{"compound": "BaSr₂Ti₃O₉", "space_group": "P4/mmm", "method": "r2SCAN", "calculated widest gap near the Fermi level [eV]": 2.223, "calculated gap between filled and empty levels [eV]": 2.223}
{"compound": "γ-TiAl", "space_group": "P4/mmm", "system": "Fe replacing Al (Fe(Al)), x_Fe = 25%", "method": "r2SCAN", "spin polarisation near the Fermi level [%]": 17.51, "net spin moment of the cell [μB]": 1.252, "largest spin moment on one atom [μB]": 2.570}